Calculated properties

| Compound | Symmetry | System | Theory | Calculated Eg [eV] |
|---|---|---|---|---|
| monoclinic barium copper hafnium sulfide Ba₂Cu₂HfS₅ | C2/m, no. 12 | (010)-oriented surface, 7.8 Å thin film | hybrid DFT (HSE06) | 2.33 |
| triclinic Cu₄YLa₃S₄Te₄ | P1, no. 1 | - | hybrid DFT (HSE06) | 1.11 |
| Mn-Pd-Ga compound MnPd₂Ga | - | thin film exposing the (100) face, film thickness ca. 8 Å, Miller indices {110} in the underlying tetragonal lattice, Cd substitution at the outermost Ga positions | DFT (r2SCAN) | 0.00 |
| orthorhombic hafnium titanium silicide HfTiSi | Pnma, no. 62 | (010)-oriented surface, 5.5 Å thin film | optB88-vdW | 0.00 |